{"formula": "NaCaBO3", "sg": "P213", "xc": "r2SCAN", "calculated density [g cm⁻³]": 2.33, "energy relative to the most stable decomposition products [meV/atom]": 66, "cohesive energy [eV per atom]": 5.69}
{"formula": "LaZnAl3", "sg": "I4mm", "xc": "r2SCAN", "calculated density [g cm⁻³]": 4.66, "energy relative to the most stable decomposition products [meV/atom]": -16, "cohesive energy [eV per atom]": 3.71, "density of states at the Fermi energy [per eV per atom]": 0.27}
{"formula": "GeMoO4", "sg": "#88", "xc": "r2SCAN", "calculated density [g cm⁻³]": 5.13, "energy relative to the most stable decomposition products [meV/atom]": 296, "cohesive energy [eV per atom]": 5.15}
{"formula": "SnBO2F", "sg": "#5", "xc": "r2SCAN+rVV10", "calculated density [g cm⁻³]": 4.12, "energy relative to the most stable decomposition products [meV/atom]": 104, "cohesive energy [eV per atom]": 5.51}
{"formula": "Na2MnI2Br2", "sg": "#65", "xc": "r2SCAN+U", "calculated density [g cm⁻³]": 3.86, "energy relative to the most stable decomposition products [meV/atom]": 8}
{"formula": "BaCa3Pt", "sg": "Pm-3m", "xc": "r2SCAN", "calculated density [g cm⁻³]": 3.95, "cohesive energy [eV per atom]": 3.27}
{"formula": "PbTaS2", "sg": "#194", "xc": "r2SCAN", "calculated density [g cm⁻³]": 8.53, "density of states at the Fermi energy [per eV per atom]": 0.27}
{"formula": "Cs2LiLuBr6", "sg": "Fm-3m", "xc": "r2SCAN+rVV10", "calculated density [g cm⁻³]": 4.78, "energy relative to the most stable decomposition products [meV/atom]": -18, "cohesive energy [eV per atom]": 3.74}